DFT results

| Compound | Case | Theory | Remark | Result |
|---|---|---|---|---|
| an O vacancy near the interface of HfO2 on Ga-terminated GaAs(001) | 0.4 Å into the amorphous HfO2 from interface 2, the lower cation-terminated (001) face of GaAs against HfO2, at a site bonded to 2 Ga + 1 Hf | r²SCAN | one site in one model; one charge is only metastable; the same calculation in HSE06 missed its lab check | transition level above valence band of GaAs (+1/0) -0.44 eV; transition level above valence band of GaAs (0/-1) 1.45 eV; transition level above valence band of GaAs (0/-2) 1.41 eV; transition level above valence band of GaAs (-1/-2) 1.37 eV |
| an As dangling bond (backed by two Ga and one Al) with added NH2 near the interface of Al2O3 on As-terminated GaAs(001) | 1.0 Å into the GaAs from interface 2, the lower As-terminated (001) face of GaAs against Al2O3 | HISS | one site in one model; one charge is only metastable; a lower structure may be missing; the passivant also bonds to other atoms; includes a wider rearrangement of the stack; the same calculation in HSE06 missed its lab check | transition level above valence band of GaAs (+2/0) -0.68 eV; transition level above valence band of GaAs (+1/0) -1.50 eV |